Computed values

MnThI6 (R3) (anion: I) was studied in r2SCAN+rVV10, where its hydrolysis energy (forming HI) equals 0.19 eV per H₂O.